Calculated properties

| crystal | symmetry | functional | result |
|---|---|---|---|
| Nb$_3$CS$_3$ | P2$_1$/m | r2SCAN | unscreened plasma energy of the conduction electrons 2.71 eV; lowest principal unscreened plasma frequency 1.07 eV; lowest plasmon frequency 21.96 eV; opaque-surface solar absorptance α$_{sol}$ 51 %; visible transmittance T$_{vis}$ at a film thickness of 10 nm 29 %; bandwidth of hyperbolic dispersion 0.37 eV |
| NaCeRhH6 | F-43m | r2SCAN | unscreened plasma energy of the conduction electrons 2.16 eV; lowest principal unscreened plasma frequency 1.95 eV; lowest plasmon frequency 7.51 eV; opaque-surface solar absorptance α$_{sol}$ 74 %; visible transmittance T$_{vis}$ at a film thickness of 10 nm 76 %; absorptive part ε$_2$ of the interband dielectric function averaged from 800 to 2500 nm 6.9 |
| SrSn$_2$Ge$_2$ | P$\bar{3}$m1 | r2SCAN | unscreened plasma energy of the conduction electrons 3.75 eV; lowest principal unscreened plasma frequency 1.43 eV; lowest plasmon frequency 13.39 eV; interband absorption onset energy 0.58 eV; opaque-surface solar absorptance α$_{sol}$ 45 %; visible transmittance T$_{vis}$ at a film thickness of 10 nm 14 % |
| La$_6$Zn$_5$Ga | Cmmm | r2SCAN | unscreened plasma energy of the conduction electrons 3.54 eV; lowest principal unscreened plasma frequency 3.39 eV; lowest plasmon frequency 11.84 eV; −ε$_1$/ε$_2$ at 633 nm 0.21; opaque-surface solar absorptance α$_{sol}$ 37 %; visible transmittance T$_{vis}$ at a film thickness of 10 nm 21 % |
| ZnZr$_8$N$_4$ | I4/m | r2SCAN | unscreened plasma energy of the conduction electrons 2.41 eV; lowest principal unscreened plasma frequency 1.74 eV; lowest plasmon frequency 14.72 eV; opaque-surface solar absorptance α$_{sol}$ 46 %; visible transmittance T$_{vis}$ at a film thickness of 10 nm 29 %; bandwidth of hyperbolic dispersion 0.00 eV |
| Sr$_3$Al$_2$SnSi | Imm2 | r2SCAN | unscreened plasma energy of the conduction electrons 2.30 eV; lowest principal unscreened plasma frequency 0.82 eV; lowest plasmon frequency 0.67 eV; interband absorption onset energy 0.65 eV; above-plasmon transparency window width 0.00 eV; opaque-surface solar absorptance α$_{sol}$ 59 % |
| YPd$_7$As$_2$ | I4/mmm | r2SCAN | unscreened plasma energy of the conduction electrons 3.93 eV; lowest principal unscreened plasma frequency 3.47 eV; lowest plasmon frequency 12.07 eV; opaque-surface solar absorptance α$_{sol}$ 46 %; visible transmittance T$_{vis}$ at a film thickness of 10 nm 22 %; bandwidth of hyperbolic dispersion 0.00 eV |
| Y2SnGe | P21/m | r2SCAN | unscreened plasma energy of the conduction electrons 3.57 eV; lowest principal unscreened plasma frequency 1.77 eV; lowest plasmon frequency 14.36 eV; opaque-surface solar absorptance α$_{sol}$ 52 %; visible transmittance T$_{vis}$ at a film thickness of 10 nm 28 %; bandwidth of hyperbolic dispersion 0.13 eV |